substitutional sulfur impurity on a host site 4.0 Å below the stepped (321) face of molybdenum
functional: r2SCAN+rVV10 on rescaled rev-vdW-DF2 geometries
remark: the same calculation in rev-vdW-DF2 missed its lab check on pure metals
substitution energy (S taken from gaseous H2S minus H2, Mo returned to solid Mo): 1.54 eV

C₂H₄ adsorbed on fluorinated β-Ga₂O₃(010) with 2.9 terminal and 8.7 bridging F per nm², associative (non-dissociative) adsorption at 0.73 nm⁻²
functional: r2SCAN+rVV10
remark: the surface is metastable, as it has a lower form; a bond of the surface opens
net Bader charge on the adsorbate: 0.28 e
vacuum level shift on adsorption: -0.47 eV

B-covered Ir(211) surface (atomic B adlayer), 1.09 nm² of surface per periodic cell
functional: RPBE//rev-vdW-DF2
remark: at best metastable in rev-vdW-DF2; lies above a mixture of thinner and denser layers in rev-vdW-DF2
mean formation energy per adsorbate (7.3 per nm², against BH3(g) and H2(g)): -1.33 eV

zinc-blende GaAs, antimony incorporated on the gallium sublattice (Sb_Ga), +2 charge state, 1 × 10²⁰ defects per cm³, excluding phonon scattering by free carriers
functional: r2SCAN + T-matrix and Boltzmann transport
remark: this method missed its lab check on dopants that give free carriers; the defect's scattering is probably a little low; the change in the bonds probably reaches beyond the atoms calculated
mean phonon-defect scattering rate (0.5 THz): 0.012 ns⁻¹
mean phonon-defect scattering rate (1 THz): 0.25 ns⁻¹
mean phonon-defect scattering rate (1.5 THz): 2.0 ns⁻¹
mean phonon-defect scattering rate (2 THz): 18 ns⁻¹
mean phonon-defect scattering rate (3 THz): 22 ns⁻¹
mean phonon-defect scattering rate (4 THz): 9.5 ns⁻¹

melt-quenched amorphous InGaZnO₄ (quench rate 3 K/ps), Ga atom (bonded to 5 O; 3.36 Å from the defect) at an O vacancy (charge +2; the missing O was bonded to 1 In, 1 Ga and 2 Zn; nearest metals Zn at 2.1 Å, Zn at 2.3 Å, In at 2.5 Å, Zn at 3.0 Å and Ga at 3.1 Å)
functional: r2SCAN
remark: such values missed their lab check; a learned potential made the glass; includes a lasting rearrangement of the glass
quadrupole coupling C_Q of ⁷¹Ga: -6.2 MHz
field-gradient asymmetry η: 0.64

perovskite SrTiO3 with 1 Mg for Sr in 4 formula units, stress-free, space group Pm, pseudocubic axes a ≤ b ≤ c
functional: PBEsol
remark: not checked against measurements
lattice constant a: 3.827 Å
lattice constant b: 3.832 Å
lattice constant c: 3.988 Å
volume per formula unit: 58.45 Å³
mean bond angle at the anions that join octahedra: 158.7 degrees
largest deviation of a cell angle from 90°: 1.5 degrees

gas-phase reaction Co(CO)3(NO) → Co(CO)3 + NO
functional: ωB97M-V//PBE0-D3(BJ)
remark: not checked against measurements; the functionals disagree widely; spin-contaminated
bond dissociation enthalpy at 298 K: 151.4 kJ/mol
Gibbs energy of reaction at 298 K and 1 bar: 100 kJ/mol
Gibbs energy of reaction at 500 K and 1 bar: 65 kJ/mol
Gibbs energy of reaction at 700 K and 1 bar: 29 kJ/mol

gas-phase reaction Sn(NEt2)4 + H2S → Sn(NEt2)3(SH) + HNEt2
functional: PBE0-D3(BJ)
remark: not checked against measurements
reaction enthalpy at 298 K: -73.9 kJ/mol
reaction entropy at 298 K and 1 bar: 57 J/(mol K)

hexagonal La2O3 in P-3m1, Ti on La's site, in its lowest form at each charge
functional: r2SCAN
remark: not checked against measurements
relaxation volume (charge +1, Fermi level at the valence band top): -1.0 Å³
relaxation volume (charge +1, Fermi level at the conduction band bottom): -0.7 Å³
slope of the formation energy with tensile biaxial strain in the (001) plane (charge +1, Fermi level at the valence band top): 197 meV/%
slope of the formation energy with tensile strain under uniaxial stress along [100] (charge +1, Fermi level at the valence band top): 38 meV/%

gas-phase ion-pair formation e⁻ + Mg(OEt) → Mg⁺ + OEt⁻ + e⁻
functional: PBE0-D3(BJ)//ωB97X-D3(BJ)
remark: not checked against measurements
thermochemical threshold energy at 0 K: 8.47 eV

(110)-cut slab of alpha-PbO₂-type TiO₂ (Pbcn) with 6 cationic layers and vacuum on both sides, indexing cell: 4.5 × 5.5 × 4.9 Å, adsorbates: none
functional: one-shot HSE06 on r2SCAN+rVV10 orbitals and geometries
remark: not checked against measurements; one-shot gaps come out too wide in this compound; the k-mesh can miss a band edge
electron affinity (mean of both faces): 3.58 eV
computed band gap (counting any surface states): 4.61 eV

TiN in Fm3̄m, free-standing 2.99 nm thick (110) film, 20 ML thick
functional: PBEsol on rescaled r2SCAN geometries
remark: this method missed its lab check on elements' work functions
work function: 3.16 eV

gaseous phosphorus pentafluoride (PF5), P atom (bonded to 5 F), isolated molecule
functional: PBEsol ΔSCF on r2SCAN+rVV10 geometries
core-level P 2p3/2 binding energy (from the vacuum level, calibrated to one measured line): 144.01 eV
core-level P 2p3/2 binding-energy shift (relative to P bonded to 3 H in gaseous PH3): 6.97 eV

pair of neutral Nb and Te atoms in vacuum, spin-polarized (unrestricted), lowest state found
functional: scalar-relativistic r2SCAN
expectation value of S² (0.8 Å apart): 0.75
expectation value of S² (0.9 Å apart): 0.75
expectation value of S² (1 Å apart): 0.75
expectation value of S² (1.1 Å apart): 0.75
expectation value of S² (1.2 Å apart): 0.75
expectation value of S² (1.3 Å apart): 0.86

amorphous In-Ga-Zn oxide (In:Ga:Zn = 2:1:2), O atom (bonded to 3 In; 3.99 Å from the defect) at an O vacancy holding one H (charge +1; as H on metal; the missing O was bonded to 3 In and 1 Ga; nearest metals Ga at 1.9 Å, In at 2.2 Å, In at 2.4 Å, In at 2.5 Å and Ga at 3.4 Å)
functional: r2SCAN
remark: such values missed their lab check; a learned potential made the glass
quadrupole coupling C_Q of ¹⁷O: 6.46 MHz
field-gradient asymmetry η: 0.06

F-doped silicon oxide (SiOF) with 7 at.% F (amorphous Si₃₆F₈O₆₈ model), one He atom
functional: r2SCAN on r2SCAN+rVV10 geometries
remark: not checked against measurements; the glass is a bond-switching model
barrier to permeation (highest point of the easiest path through the glass, relative to the free gas, median over 5 cells): 0.19 eV
barrier to diffusion (highest point of the easiest path through the glass, relative to the lowest site, median over 5 cells): 0.20 eV

fcc Ni, indium substitutional (In_Ni)
functional: PBEsol
remark: the same calculation in RPBE missed its lab check
relaxation volume: 8.4 Å³
slope of the formation energy with tensile biaxial strain in the (111) plane: -168 meV/%
slope of the formation energy with tensile strain under uniaxial stress along [100]: -33 meV/%

180° domain boundary on (213̄0) in wurtzite Zn₀.₅₈₃Mg₀.₄₁₇O, IDB* structure, kink-kink separation 2.5 cells, kink-mediated wall motion using the existing kinks, one random occupation of 216 sites
functional: r2SCAN on r2SCAN+rVV10 geometries
remark: not checked against measurements
wall energy: 168 mJ/m²

gaseous W(C11H14)(CO)3 (C11H14 has SMILES CC1Cc2ccccc2C1C), from the crystal with space group P212121, 4 formula units per primitive cell, hypothetical packing copied from the Cr analogue
functional: rev-vdW-DF2
dipole moment: 7.24 D
mean W-C bond length: 2.229 Å

amorphous Si₃N₄ with surface densities of 4.3 NH₂ and 4.3 NH per nm², reaction [C2H3O2]* + MoO2(acac)2 → acac* + [C2H3O2]MoO2(acac) (MoO2(acac)2 = bis(acetylacetonato)dioxomolybdenum) at a full inhibitor layer of acetic acid (bound by AcOH + NH2* → C2H3O2* + NH3; 4.3 per nm²), cell footprint 1.16 nm²
functional: HSE06-D3(BJ)//r2SCAN+rVV10
remark: not checked against measurements; its edge-sharing tetrahedra may be unusually reactive; one patch of a glass that a learned potential made; the slab has a lower form
reaction energy (from the separated reactants to the adsorbed products): 1.30 eV
reaction energy (from the separated reactants to the separated products): 0.67 eV

intermediate in the aqueous cleavage of the Si-Si bond of SiH-Si at a corner of a ten-atom cage cut from silicon and capped with H, as on a (111) face (a cluster model of silicon) by HF, 3 further explicit waters, etchant at 1 mol/L, associative path; at this point: adduct
functional: ωB97M-V/SMD//B3LYP-D4
remark: a structure keeps a stray imaginary mode
Si-Si Wiberg bond order (bond to the leaving group): 0.96
intrinsic atomic orbital charge on the central Si: 0.35 e
intrinsic atomic orbital charge on the leaving Si: 0.21 e
Si-F Wiberg bond order (new bond): 0.24

clean (0001) surface of ruthenium, surface Ru atom (bonded to H and 9 Ru; level with the adsorbate-free surface's top heavy atom; one of 4 alike) beside reacted SiH2I2 (split into Si (on Ru), 2 × H (on Ru) and 2 × I (on Ru)), surface coverage 0.99 nm⁻²
functional: r2SCAN ΔSCF on r2SCAN+rVV10 geometries
remark: its lab check passed, but had no case like this; other products may be lower
core-level Ru 3d5/2 binding energy (from the Fermi level, calibrated to one measured line): 279.66 eV
core-level Ru 3d5/2 binding-energy shift (relative to the substrate's own line): -0.33 eV
initial-state part of the Ru 3d5/2 shift (relative to the substrate's own line): -0.26 eV
final-state (screening) part of the Ru 3d5/2 shift (relative to the substrate's own line): -0.07 eV

gas-phase reaction Ni(iPr-dad)2 → Ni(CH3CH(CH3)NCHCHNCHCH3)(iPr-dad) + CH3, iPr-dad: 1,4-diisopropyl-1,4-diazabutadiene
functional: PBE0-D3(BJ)
remark: not checked against measurements; a ground state's spin is unsure
reaction enthalpy at 298 K: 214.8 kJ/mol
reaction entropy at 298 K and 1 bar: 171 J/(mol K)

monoclinic HfO₂ in P2₁/c, interstitial palladium (Pdᵢ) diffusion, path: the lowest for long-range travel within one plane, charge 0
functional: r2SCAN
remark: not checked against measurements
lowest principal value of the saddle's elastic dipole less the ground state's orientation average (positive if it expands the crystal): 2.6 eV
middle principal value of the saddle's elastic dipole less the ground state's orientation average (positive if it expands the crystal): 15.2 eV
highest principal value of the saddle's elastic dipole less the ground state's orientation average (positive if it expands the crystal): 25.5 eV